* orthorhombic HfAu4Ga(1 0 0) (Cmmm), 7.3 Å film: HSE12s work function 4.8 eV